Computed values

According to DD-RSH-CAM, Nb on C's site in 3C-SiC (F-43m) has a distance from the Nb atom to its nearest neighbour, C (charge +3) of 2.11 Å, a displacement of the Nb atom from the lattice site (charge +3) of 1.35 Å, a distance from the Nb atom to its nearest neighbour, C (charge +2) of 2.25 Å, a displacement of the Nb atom from the lattice site (charge +2) of 1.13 Å, a distance from the Nb atom to its nearest neighbour, Si (charge +1) of 2.29 Å and a displacement of the Nb atom from the lattice site (charge +1) of 0.98 Å.